Crystal; Space group; System; Theory; Remark; Result; measured
monoclinic Y₂NiF₈; C2/m, monoclinic; -; r²SCAN+U; the magnetic order is undecided; "largest atomic moment 1.74 μB; magnetisation 0.00 T; lead of parallel spins over the best other order 0.0 meV per magnetic atom"; -
NaFe2CrOF8; Pnma; -; r²SCAN+U; -; volume 12.4 Å³ per atom; -
orthorhombic Mn₇Cu₂Ga₃; Immm, orthorhombic; -; r2SCAN; -; "largest atomic moment 3.81 μB; magnetisation 1.30 T; size of the spin polarisation at Fermi level 25 %; lead of parallel spins over the best other order -62 meV per magnetic atom"; -
monoclinic Na₁₀Ni₇Al₁₂O₃₆; C2, monoclinic; -; r2SCAN; -; "shear modulus 57 GPa; Young's modulus 144 GPa"; -
TiSi2N4; Pnma; -; r2SCAN; -; net magnetic moment 0.00 μB per atom; -
Ag4NiTe4; P21/c; -; r²SCAN+rVV10; -; "density 7.99 g/cm³; energy above competing phases 71 meV/atom; cohesive energy 3.13 eV/atom; states at Fermi level 0.16 per eV per atom"; -
monoclinic dititanium trisulfide; P2₁/m, monoclinic; -; r²SCAN+rVV10; -; "density 3.62 g/cm³; cohesive energy 5.46 eV/atom; states at Fermi level 0.327 per eV per atom"; Ti2S3 (phase not stated): density = 3.67 g/cm³
monoclinic CsBaFe₃O₆; P2₁, monoclinic; -; r²SCAN+U; -; "largest atomic moment 3.69 μB; magnetisation 0.00 T; lead of parallel spins over the best other order -308.5 meV per magnetic atom"; -
orthorhombic Cu₈Bi; Pmma, orthorhombic; -; r2SCAN; -; volume 14.1 Å³ per atom; -
Cu3AlAs2; P63/mmc; -; r²SCAN+rVV10; -; net magnetic moment 0.00 μB per atom; -
BeNiO2; P2/m; -; HSE06; -; calculated band gap 3.69 eV; -
monoclinic Co₂GeO₅; C2/m, monoclinic; -; r²SCAN+U; -; "density 5.79 g/cm³; energy above competing phases 177 meV/atom"; -
orthorhombic Fe₂Ge; Pbcm, orthorhombic; (001) surface; r²SCAN+rVV10; perhaps lowered by a distortion; surface energy 1.50 J/m²; -
TaNb2C3; R3m; -; r2SCAN; -; bulk modulus 320 GPa; -
orthorhombic ordered Zr₂.₅Ti₀.₅N; Pmma, orthorhombic; no spin; r2SCAN; -; volume 17.4 Å³ per atom; -
čejkaite (tetrasodium uranyl tricarbonate); Cc, monoclinic; -; HSE06; -; formation energy -2.12 eV per atom; -